DFT results

compound; symmetry; case; functional; remark; average volume per atom [Å³/atom]
AlB5N6; Amm2; -; GFN1-xTB (tight binding); doubtful: it relaxed to a cell whose proportions differ from the given one's by over 8%; 11
Na2HgI4; I-4; -1% biaxial strain in the (001) plane; r2SCAN; -; 44